DFT results

Ru4Si3Ge (space group R3), -2.4% uniaxial strain along [1-100] / HSE06 / unit-cell parameter c: 8.287 angstrom / volumetric mass density: 8.954 g cm⁻³ / mean nearest-neighbour (NN) spacing: 2.370 angstrom / shortest Ge–neighbor distance in the first coordination shell: 2.415 angstrom / longest Ge bond length in the first coordination shell: 2.983 angstrom / average strain perpendicular to the loading direction: 0.671 %
HfTi₃C₃Si (space group R3m) / LDA / theoretical Eg: 0.00 eV